reaction Ru(EtCp)(dmpd)(g) + 28 O3(g) → Ru(s) + 14 CO2(g) + 10 H2(g) + 28 O2(g), dmpd: 2,4-dimethylpentadienyl by CCSD(T) with measured sublimation enthalpies -> ΔH_rxn(298 K) -100.10 eV
reaction MoH2Cp2(g) + 4 H2(g) → Mo(s) + 5 C2H4(g) by CCSD(T) with measured sublimation enthalpies -> ΔH_rxn(298 K) -0.20 eV